| Compound | Symmetry | Functional | Result |
|---|---|---|---|
| Gd3Si2S8Br | C2/c | r2SCAN | stiffness matrix element C11 71.5 GPa; stiffness matrix element C12 39.5 GPa; stiffness matrix element C13 32.8 GPa; stiffness matrix element C22 87.7 GPa; stiffness matrix element C23 48.7 GPa; stiffness matrix element C33 111 GPa |
| PdSbTi | P6̄2m, hexagonal | r2SCAN | magnetic moment per atom 0.00 μB/atom |
| Ga₈Mg₂Pt | P4/mmm, tetragonal | r2SCAN | ε_1 at 633 nm -27; dielectric loss factor ε″ at 633 nm wavelength 32 |
| FeLa₂Ru₃ | R3̄m, rhombohedral | r2SCAN | formation enthalpy -0.10 eV atom⁻¹ |